r2SCAN ΔSCF on HSE06+D3(BJ) geometries predicts that a Hf atom (bonded to 6 O at 1.93 to 2.41 Å; 2.5 Å from the defect's centre; 6.1 Å into the amorphous HfO2 from the interface) at an O vacancy (charge +2; 4.2 Å into the amorphous HfO2 from the interface) in a stack of amorphous HfO2 on monolayer WS2 (remark: atoms' shifts narrowly missed their lab check; one small model of the interface; the frozen core made Hf's shifts 21% too large in test molecules) has a Hf 4f chemical shift relative to the same atom in the absence of the defect of 0.73 eV. DFT (LDA) predicts that polar orthorhombic (Pca21) HfO2 with Y on 12.5% of the cation sites and Mo on 6.25% of the cation sites (stress-free, one quasi-random Hf26Y4Mo2O64 cell, lowest unconstrained path found for polarization reversal in 32 formula units) (remark: not checked against measurements; the saddle is unconfirmed; its saddle is one of uniform reversal) has a polarization reversal barrier of 32.0 meV per formula unit.